formula; case; method; remark; result
reaction [Pt(C₃H₄N₂)(H₂O)₃]²⁺ ⇌ [Pt(C₃H₄N₂)(OH)(H₂O)₂]⁺ + H⁺ in aqueous solution; ligand, in any protonation state: pyrazole; ωB97M-V/SMD//B3LYP-D4 with no outer waters and a literature proton hydration energy; "this method missed its lab check; the method's mean absolute error on like measurements is 4.1 log units"; "−log₁₀ Ka (T = 25 °C) -2.7; ΔrG° at 25 °C -15.5 kJ/mol"
zircon-type hafnium silicate; Al_Si–P_Si pair, charge -1, spin 1/2, about C1 symmetry, nucleus: O with 1 P at 1.69 Å and 2 Hf at 2.11 to 2.17 Å, 1.69 Å from the atom with the most spin; r²SCAN on HSE06 geometries; this charge is never the stable one; "eQV_zz/h at the ¹⁷O nucleus -4.00 MHz; net spin within the atom's Voronoi cell 0.168 electrons"
aqueous cleavage of the Si-O bond of Si(OH)2-O in the ring Si(OH)2O(SiH2O)4 (a cluster model of SiO2) by F⁻ with NH4⁺; 3 additional explicit water molecules, 1 M preassociated etchant, associative pathway; PBE0-D3(BJ)/SMD//B3LYP-D4; this method missed its lab check; "free energy of the pre-reaction complex with respect to the isolated reactants at 25 °C -0.5 kJ/mol; relative Gibbs energy of TS1 (Si-F formation, 25 °C, separated reactants taken as zero) 38.2 kJ/mol; Gibbs energy of the addition intermediate at 25 °C measured from the isolated reactants 20.0 kJ/mol; relative free energy of TS2 at 25 °C (Si-O cleavage, separated reactants taken as zero) 58.0 kJ/mol; ΔGPC relative to isolated reactants (T = 25 °C) 21.6 kJ/mol"
amorphous ternary oxide containing gallium and zinc in a mole ratio of 1 to 5; "O atom (bonded to 4 Zn; 3.06 Å from the defect) at an O vacancy holding one H (charge -1; as H on metal; the missing O was bonded to 4 Zn; nearest metals Zn at 1.6 Å, Zn at 1.8 Å, Zn at 1.8 Å, Zn at 2.5 Å and Zn at 3.4 Å)"; HSE06 on r²SCAN geometries; "such values missed their lab check; a learned potential made the glass; metals trap two of the electrons, and in HSE06 such forms are almost never as stable as charge +1; the sign means little, as η is near 1"; oxygen-17 quadrupolar coupling C_Q 3.13 MHz